1. gaseous Ge(NH2)(dmamp), name: amido(1-dimethylamino-2-methyl-2-propoxo)germanium: binary-encounter-Bethe (BEB) theory on G0W0 levels//ωB97X-D3(BJ) (remark: not checked against measurements) total EI cross section (50 eV) 26.9 Å², total EI cross section (70 eV) 28.4 Å², total EI cross section (100 eV) 27.6 Å², total EI cross section (200 eV) 21.8 Å², total EI cross section (500 eV) 12.7 Å², total EI cross section (1000 eV) 7.71 Å²
2. Al(111) with adsorbed F<sub>2</sub> and no other surface species or termination layer, coverage 0.91 per nm², reacted: split into 2 × F (on Al), 1 F-F bond opened: RPBE (remark: the same calculation in r2SCAN+rVV10 missed its lab check) reactive chemisorption energy, gas-phase reference (negative = exothermic) -7.87 eV
3. amorphous MgSiO3, reaction Mg-O + NH3 → Mg-NH2 + H-O of one molecule with one Mg-O bond, at one 2.19 Å bond picked as typical, with the attacked Mg bonded to 6 O, and the leaving O to 1 Si and 3 Mg at angles of 90°, 90° and 99° to the bond: transition-state theory on r²SCAN+rVV10 (remark: not checked against measurements; a learned potential made the glass; other bonds change too; the search is unsure in glasses with a metal; leaves out any barrier to the bond's final parting; a higher saddle may lie on the way; no tunnelling or back reaction) base-10 logarithm of the per-bond reaction rate in s⁻¹ under equilibrium with the gas phase (p = 1 bar, T = 400 °C) -9.3, base-10 logarithm of the per-bond reaction rate in s⁻¹ under equilibrium with the gas phase (p = 1 bar, T = 900 °C) -3.1
4. SiH<sub>3</sub>CH<sub>3</sub>* → SiH<sub>2</sub>CH<sub>3</sub>* + H* on CoSi<sub>2</sub>(111), Si-terminated, 3.4 acac nm⁻² precoverage, 1.49 nm² cell, acac: acetylacetonate: rev-vdW-DF2 (remark: this method missed its lab check on clean surfaces' barriers; the layer has a lower arrangement that the search missed; the clean surface's cell may differ in width) transition-state energy relative to that on the clean surface, both referenced to the gas phase 0.75 eV